Simulation summary

| Compound | Space group | Method | Magnetisation [T] | Spin polarisation at Fermi level [%] |
|---|---|---|---|---|
| Eu2MgVO6 | C2/m | r2SCAN meta-GGA | 1.33 | 100 |
| TiV2W | Fm-3m | r2SCAN meta-GGA | 0.54 | -42 |
| AlFeMn | I4mm | r2SCAN meta-GGA | 1.69 | -67 |
| AgCr4Se8Zn | F-43m | r2SCAN meta-GGA | 0.44 | 62 |